Computed values

compound, symmetry, system, functional, remark, result
silicon, Fd-3m, "cleavage through a sheet of P on Si sites in the (111) plane, 7.8 P per nm² or 1 per primitive cell of the plane, neutral cell, cut between atomic planes 2.36 Å apart", r²SCAN, on a k-mesh that may miss the band edges, theoretical E_g (rigid opening δ = 2.2 Å) 0.16 eV
monoclinic (P21/c) Hf0.5Zr0.5O2 with Sc on 6.25% of the cation sites and Cl on 3.12% of the anion sites, -, "stress-free, one quasi-random Hf15Zr15Sc2O62Cl2 cell", LDA, not checked against measurements, smallest of the three pseudocubic lattice parameters 5.077 Å; intermediate pseudocubic lattice parameter 5.194 Å; pseudocubic long-axis length 5.203 Å
Ti-O bond-breaking reaction in wet etching of Ti silicate by aqueous HF (cluster model Ti(OSiH3)2(OH)-OSiH3), -, "3 further explicit waters, etchant at 1 mol/L, a path on which the metal first binds the new group", r2SCAN-D4/SMD//B3LYP-D4, "this method missed its lab check; includes the metal's uptake of water; the metal may hold too few waters; forms with a further bridge, which can be much lower, were left out", "relative Gibbs energy of the post-reaction complex (25 °C, separated reactants as zero) -8.3 kJ mol⁻¹"
"P42/nmc tetragonal ZrO2, Eu on 12.5% of cation sites, compensating O vacancies on 3.12% of O sites", -, "stress-free, one quasi-random Zr28Eu4O62 cell", HSE06, "not checked against measurements; the tetragonal cell is distorted, and is tetragonal only on average; the cell is held, and may deform if free", mean high-frequency relative permittivity 4.61
the reaction Ni(iPr-amd)2* → Ni(iPr-amd)* + iPr-amd* on Al/Ni-terminated NiAl(110) precovered with 12.2 Al per nm², -, "1.64 nm² cell, iPr-amd: N,N'-diisopropylacetamidinate", harmonic transition-state theory on r2SCAN+rVV10//rev-vdW-DF2, "the same calculation in rev-vdW-DF2 missed its lab check on clean surfaces' barriers; the saddle has no imaginary mode on a rigid slab; the surface itself rearranges; may be too fast, as any rise to the separated fragments isn't counted", log10 of the fraction of gas-phase collisions with the surface that lead to reaction at 300 °C 0.0
O(2×2)/Ru(0001) surface with hcp-site O at 1/4 ML coverage, -, "surface Ru atom (bonded to 9 Ru, and to N and Si of the adsorbate; 1.2 Å below the adsorbate-free surface's top heavy atom) beside reacted SiH2(NEt2)2 (split into C8H20N2Si (on O and Ru) and 2 × H (on Ru)), coverage 0.57 per nm²", PBEsol ΔSCF on r2SCAN+rVV10 geometries, "its lab check passed, but had no case like this; other products may be lower", "binding energy of the Ru 3d5/2 photoemission line (zero at the Fermi level, calibrated using one measured line) 279.90 eV; Ru 3d5/2 relative binding energy (substrate line set to zero) -0.09 eV"
"initially bare GaAs(110), after adsorbing 4.4 F per nm²", -, "reaction HF(g) → F(surface) + 1/2 H2(g), 1.35 nm² cell", HSE06//r2SCAN+rVV10, "r2SCAN+rVV10 missed its lab check on metals; a rebuilt layer, which a real surface needn't reach", mean reaction energy between zero coverage and this coverage -0.45 eV
amorphous Ga-Zn oxide (Ga:Zn = 2:1), -, "O atom (neighbours Ga at 1.92 Å (which has 5 O), Ga at 1.94 Å (3 O), Zn at 2.02 Å (4 O), Zn at 2.05 Å (4 O); 2.94 Å from the defect) at an O vacancy holding one H (charge +1; as H on metal; the missing O was bonded to 2 Ga and 2 Zn; nearest metals Ga at 2.2 Å, Zn at 2.4 Å, Ga at 2.4 Å, Zn at 2.6 Å and Ga at 3.5 Å)", HSE06 on r2SCAN geometries, such values missed their lab check; a learned potential made the glass, ¹⁷O quadrupolar coupling constant C_Q -3.00 MHz; EFG asymmetry parameter η 0.36
"Ca-Hf co-doped h-BN-like AlN (8.33% Ca, 8.33% Hf of cation sites), constrained to be planar", -, "clamped to the wurtzite phase's (0001) plane at +1% biaxial strain, one quasi-random Al40Ca4Hf4N48 cell", PBEsol, not checked against measurements, total energy relative to the wurtzite-structure film 256.8 meV per formula unit
surface reaction SiH3CH3* → SiH2CH3* + H* over CoSi(100) (Co/Si termination) at an acac coverage of 2.6 per nm², -, "1.56 nm² cell, acac: acetylacetonate", RPBE//rev-vdW-DF2, not checked against measurements, energy of reaction with all species adsorbed separately 0.70 eV
amorphous phase of In-Ga-Zn-O with 1:4:1 cation stoichiometry, -, "O atom (bonded to 3 Ga; 3.66 Å from the defect) at an O vacancy holding two H (charge +2; as one H on metal and a hydroxyl; the missing O was bonded to 3 Ga and 1 Zn; nearest metals Ga at 1.8 Å, Ga at 2.0 Å, Ga at 2.4 Å, Zn at 2.7 Å and Ga at 3.5 Å)", r²SCAN, such values missed their lab check; a learned potential made the glass, ¹⁷O quadrupolar coupling constant C_Q 4.77 MHz; EFG asymmetry parameter η 0.76
reaction Mo(Cp)* → Mo* + (Cp)* on Mo/Si-terminated tetragonal MoSi2(110), -, -, RPBE//rev-vdW-DF2, this method puts whole depositions too far uphill, energy of reaction with all species adsorbed separately 2.26 eV
amorphous phase of In-Ga-Zn-O with 1:2:1 cation stoichiometry, -, "O atom (bonded to 1 In, 1 Ga and 1 Zn; 3.78 Å from the defect) at an O vacancy holding one H (charge +1; as H on metal; the missing O was bonded to 1 In and 2 Ga; nearest metals Ga at 1.7 Å, In at 2.7 Å, Ga at 2.9 Å, Ga at 3.0 Å and Zn at 3.1 Å)", r²SCAN, "not checked against measurements; a learned potential made the glass; without the cell's charged background, about 0.2 eV higher per unit of positive charge; with the core hole its sign may differ", "ΔE_B(O 1s, initial state) with respect to the pristine-film O average -0.62 eV; initial-state oxygen 1s core-electron binding energy minus that of the same atom without the defect -0.09 eV"
substitutional Ga on an Hf site near the amorphous HfO2/amorphous InGaZnO4 interface, -, "0.6 Å into the amorphous HfO2 from interface 2, at a site bonded to 8 O", r²SCAN, one site in one model; a metastable level in HSE06; the glass itself may hold the carrier; the same calculation in HSE06 missed its lab check, thermodynamic charge-state transition energy (0/-1) measured from the valence band top of amorphous InGaZnO4 0.73 eV
amorphous In-Ga mixed oxide with a molar In-to-Ga ratio of 1:2, -, "O atom (of a hydroxyl; neighbours Ga at 1.86 Å (which has 4 O), Ga at 1.88 Å (5 O); H at 0.994 Å; 0.99 Å from the defect) at interstitial H (charge +1; as a hydroxyl; nearest metals Ga at 2.5 Å, Ga at 2.6 Å, Ga at 2.8 Å, Ga at 2.9 Å and In at 3.1 Å), 1 eV broadening, energy scale calibrated to ZnO's measured peak", LAK with a full core hole on r2SCAN geometries, not checked against measurements; a learned potential made the glass; includes a lasting rearrangement of the glass, "O K-edge XANES peak height (absolute cross section, peak 1 of 3) 1.13 Mb; absolute height of the 2nd of 3 peaks in the oxygen K-edge absorption spectrum 1.13 Mb; absolute height of the 3rd of 3 oxygen K-edge absorption peaks 0.74 Mb"
PH2(ads) → PH(ads) + H(ads) on Al-terminated Ni2Al3(10-11), -, -, harmonic transition-state theory on RPBE//rev-vdW-DF2, -, "lg(k_fwd/s⁻¹) at 200 °C 5.0; lg(k_fwd/s⁻¹) at 300 °C 6.4; lg(k_fwd/s⁻¹) at 400 °C 7.4; log10(k_rev/s⁻¹) at 300 °C, per site at unit coverages 1.8"
quartz (silicon dioxide), P3221, "Zr_Si-Sn_Si complex, charge +1, spin 1/2, about C1 symmetry, nucleus: O with 1 Sn at 2.01 Å and 1 Zr at 2.33 Å, with the most spin", HSE06, -, a_iso(¹⁷O) -42.6 MHz; anisotropic ¹⁷O hyperfine coupling constant b (A∥ = a + 2b) -135 MHz; ¹⁷O NQCC -14.0 MHz; EFG asymmetry parameter η 0.77; net unpaired spin inside the atomic Voronoi polyhedron 0.936 electrons; local s-channel spin population (PAW-sphere projection) 0.012 electrons
amorphous Ga-Zn mixed oxide with a molar Ga-to-Zn ratio of 1:2, -, "O atom (bonded to 2 Ga and 2 Zn at 1.88 to 2.11 Å), defect-free, quenched sample 4", HSE06 on r2SCAN geometries, such values missed their lab check; a learned potential made the glass, ¹⁷O quadrupolar coupling constant C_Q -3.40 MHz
monoclinic hafnium dioxide, P21/c, "H_i-La_Hf complex, charge 0, C1 symmetry, local vibrational mode: the highest of 2, mainly a stretch of O-H", r²SCAN, -, vibrational frequency in the harmonic approximation 3505 cm⁻¹; harmonic LVM frequency ω after D-for-H substitution at the defect 2549 cm⁻¹; harmonic LVM frequency with one ¹⁶O located 0.98 Å from the defect H replaced by ¹⁸O 3494 cm⁻¹
an N vacancy with added 2 H near the interface of Al2O3 on GaN(0001), -, "1.5 Å into the GaN from interface 1, the Ga face, (0001), of GaN against Al2O3", r²SCAN, one site in one model; the defect moves or rebonds away from this site; includes a wider rearrangement of the stack; the passivant doesn't stay bonded at the defect; its depth differs with its charge; not checked against measurements, "energy required to remove 2 H as free atoms, with the charge staying at +3 3.90 eV; energy released on binding 2 free H atoms, E_F = E_VBM of GaN 5.42 eV; binding energy vs. 2 free H atoms (bound if > 0), Fermi energy at the centre of the GaN gap 3.73 eV"
bismuth substituted into the Σ9 (221)[1-10] symmetric tilt grain boundary of fcc copper, -, "one Bi atom per 0.39 nm² of boundary, pulled along its normal at 0 K with the lateral lattice held, 80-site bicrystal 5.1 Å across at its narrowest with boundaries 12 Å apart, strain counted from the clean bicrystal's length, tension positive", RPBE, -, normal stress at 0% elongation -4.6 GPa; normal stress at 3% elongation -1.1 GPa; normal stress at 6% elongation 2.5 GPa; normal stress at 9% elongation 5.7 GPa; normal stress at 12% elongation 8.1 GPa; normal stress at 13.5% elongation 8.3 GPa
the aqueous cleavage of the Si-N bond of SiF3-N(CH3)SiH3 (a cluster model of SiCN) by HF with H3O⁺, -, "3 further explicit waters, etchant at 1 mol/L, its parts already together, associative path", ωB97M-V/SMD//B3LYP-D4, "this method missed its lab check; rough, as its top isn't a saddle; ωB97M-V's Si-N barriers are far below those from measured etch rates", "largest free energy barrier at 25 °C measured from the reactants or any preceding on- or off-pathway minimum 51.6 kJ mol⁻¹; log10 k (Eyring, per bond, k in s⁻¹, 25 °C, 1 M preassociated etchant) 3.8"
Σ5 (310)[001] symmetric tilt grain boundary of Cu3Au-type Al3Sc with substitutional Ni on Sc sites, -, 0.95 solute atoms per nm², LAK + Landauer transport, the same calculation in r2SCAN missed its lab check on pure metals' clean boundaries; may not be converged, change in specific resistance relative to the clean grain boundary 0.3 fΩ m²; RA 2.11 fΩ m²; mean electron reflectivity 54.9 %; areal Landauer conductance 0.2605 ×10¹⁵ S/m²
Al vacancy near the interface of SiO2 on the polar faces of Al0.25Ga0.75N, -, "5.9 Å into the Al0.25Ga0.75N from interface 1, the metal face, (0001), of Al0.25Ga0.75N against SiO2, at a site bonded to 4 N, Fermi level at the VBM of Al0.25Ga0.75N, against fcc Al", HSE06, one site in one model; the defect moves or rebonds away from this site; not converged with the cell's size; a hybrid's energy for a metal is a doubtful reference; not checked against measurements, formation energy of the defect with charge q = +2 7.53 eV